Calculated properties

Ga2CuPt4Mg [R-3m, rhombohedral] | r2SCAN | width of the photon-energy range with hyperbolic dispersion 0.00 eV | average interband ε₂ between 800 and 2500 nm 16
UPb2KBr8 [P2/m, monoclinic] | r²SCAN+U | m_h* at 18° from [101] 22 m₀
Al3CuIrRhHf3 [P-6, hexagonal] | r2SCAN | atomic volume 16.6 Å3/atom
Ti3Pt4 [R-3] | r2SCAN | reflectance trough wavelength 410 nm | reflectivity at the dip 49 %
Sc3Co2Ge3 [Cmcm] | r2SCAN | mean Sc Bader volume 11.5 Å³ | mean Co Bader volume 16.0 Å³ | mean Ge Bader volume 21.8 Å³
AuZrTe2 [Amm2] | r²SCAN+rVV10 | average net Bader charge per Au atom -0.60 e | average net Bader charge per Zr atom 1.71 e | average net Bader charge per Te atom -0.56 e
Ruddlesden–Popper Ta2SrLi2O7 [I4/mmm, tetragonal] | r2SCAN | V_zz(Li) 0.23 ×10²¹ V/m² | asymmetry parameter η of the Li EFG tensor 0.00 | Li quadrupolar coupling constant C_Q (absolute value) 0.226 MHz | position of the highest-frequency peak in the lithium NQR spectrum 0.113 MHz | V_zz(Sr) 0.33 ×10²¹ V/m² | asymmetry parameter η of the Sr EFG tensor 0.00
Zn3Sr2F10 [C2/m, monoclinic] | r2SCAN | NN Zn–F separation 1.95 Å | NN Sr–F separation 2.49 Å
Au5Ta [P4/mmm, tetragonal] | r2SCAN | reflectance at a wavelength of 450 nm 47 % | reflectance at a wavelength of 550 nm 58 % | reflectance at a wavelength of 633 nm 72 % | reflectance at a wavelength of 650 nm 73 %
Y3PtAg2In3 [P-62m] | r2SCAN | ε_2^inter(0.5 eV) 31 | ε_2^inter(0.75 eV) 41 | ε_2^inter(1 eV) 27 | ε_2^inter(1.25 eV) 21 | ε_2^inter(1.5 eV) 21 | ε_2^inter(2 eV) 18
Au7Cu2 [P-62m, hexagonal] | r2SCAN | formation energy from the elements 0.01 eV/atom
CaLaN [P3m1] | r²SCAN+rVV10 | NN Ca–N separation 2.29 Å | NN La–N separation 2.39 Å
ordered Sr0.5Ca0.5Au2 [Immm, orthorhombic] | r2SCAN | elastic tensor component C11 114 GPa | elastic tensor component C12 40.1 GPa | elastic tensor component C13 94.4 GPa | elastic tensor component C22 60.8 GPa | elastic tensor component C23 34.5 GPa | elastic tensor component C33 124 GPa
Au4Hf [I4/m, tetragonal] | r2SCAN | real relative permittivity (n² − k²) at 633 nm -3.1 | imaginary part of the dielectric function at 633 nm 28
Mn2CsGeCl8 [P-3, trigonal] | r²SCAN+U+rVV10 | Mn local moment 4.23 μB | Ge local moment -0.22 μB
Ni5GaB2 [Immm] | r2SCAN | absorption cross section per unit volume of a small sphere in water from 400 to 700 nm 19 μm²/μm³ | absorption cross section per unit volume of a small sphere in water from 700 to 1350 nm 4.6 μm²/μm³
Ag2YSi2 [I4/mmm, tetragonal] | r2SCAN | ε_2^inter(3 eV) 13 | ε_2^inter(5 eV) 9.0
Y2O2(CO3) [Ama2] | r2SCAN | splitting of the top two valence bands 0.00 eV
Ca2BiNiO6 [P21/m] | r²SCAN+U | V_zz(Ni) 4.00 ×10²¹ V/m² | asymmetry parameter η of the Ni EFG tensor 0.08 | Ni quadrupolar coupling constant C_Q (absolute value) 15.7 MHz | position of the highest-frequency peak in the nickel NQR spectrum 7.84 MHz | V_zz(Bi) -21.6 ×10²¹ V/m² | asymmetry parameter η of the Bi EFG tensor 0.61
Cu4Ca3Si2 [C2/m, monoclinic] | r2SCAN | ε_2^inter(0.5 eV) 56 | ε_2^inter(0.75 eV) 40 | ε_2^inter(1 eV) 31 | ε_2^inter(1.25 eV) 21 | ε_2^inter(1.5 eV) 17 | ε_2^inter(2 eV) 18
SnCsAs [C2/m, monoclinic] | r²SCAN+rVV10 | effective mass of holes at 9° to the a-axis 0.023 m₀ | hole eff. mass (9° from ab-plane normal) 0.50 m₀ | effective hole mass parallel to b 0.72 m₀
PbRh2Se4O12 [P1, triclinic] | r2SCAN | number of electrons in occupied 6s states per Pb atom 1.9 | occupied Pb 6s band center relative to the valence band maximum -6.38 eV | number of electrons in occupied 6p states per Pb atom 0.8 | occupied Pb 6p band center relative to the valence band maximum -3.98 eV | number of electrons in occupied 4d states per Rh atom 7.2 | occupied Rh 4d band center relative to the valence band maximum -2.08 eV
InNa2KCl4 [P2/m, monoclinic] | r²SCAN+rVV10 shifted to the HSE06 gap | zero-frequency electronic refractive index 1.79 | high-frequency dielectric constant ε_∞ 3.21 | refractive index at 589 nm 1.85 | birefringence Δn at long wavelengths 0.015 | birefringence at 589 nm 0.010 | V-number 19
Ga2Sr2BaSi2 [Immm, orthorhombic] | r2SCAN (remark: metallic, and in good metals electrons carry most of the heat) | K/μ 1.32 | longitudinal speed of sound 4.66 km s⁻¹ | transverse acoustic velocity 2.86 km s⁻¹ | Debye sound velocity v_D 3.16 km s⁻¹ | Debye temp. 308 K | amorphous limit of the lattice thermal conductivity 0.62 W/(m K)
CoRbSbF6 [P3, trigonal] | r²SCAN+U | net magnetization 0.23 T
Ti5ScN6 [C2/m, monoclinic] | r2SCAN | shear elastic modulus 195 GPa | Young's modulus 476 GPa | negative ratio of transverse to axial strain 0.22 | volumetric mass density 5.23 g/cc | K 281 GPa | elastic anisotropy (universal index) 0.06
IrFe2Cl8 [Cm, monoclinic] | r²SCAN+U+rVV10 | NN Fe–Cl separation 2.15 Å | NN Ir–Cl separation 2.33 Å
Au6ZrSc [Pmm2, orthorhombic] | r2SCAN | number of electrons in occupied 3d states per Sc atom 1.9 | occupied Sc 3d band centre relative to E_F -2.85 eV | number of electrons in occupied 4d states per Zr atom 3.1 | occupied Zr 4d band centre relative to E_F -3.03 eV | number of electrons in occupied 5d states per Au atom 9.6 | occupied Au 5d band centre relative to E_F -4.93 eV
C10H6CrO5 [P-1] | r²SCAN+rVV10 | shear elastic modulus 4.5 GPa | Young's modulus 12.0 GPa | negative ratio of transverse to axial strain 0.34 | volumetric mass density 1.84 g/cc | K 12.5 GPa | elastic anisotropy (universal index) 8.9
Mn2Li6O5F2 [P1, triclinic] | r²SCAN+U | formation energy from the elements -2.33 eV/atom
AlTiRu2 [P4/mmm, tetragonal] | r2SCAN | atomic volume 13.8 Å3/atom
Mn2O(PO4) [C2/c] | r²SCAN+U shifted to the HSE06 gap | zero-frequency electronic refractive index 2.05 | high-frequency dielectric constant ε_∞ 4.20 | refractive index at 589 nm 2.71 | birefringence Δn at long wavelengths 0.515 | birefringence at 589 nm 1.756 | direct absorption onset at α = 1 μm⁻¹ 1.90 eV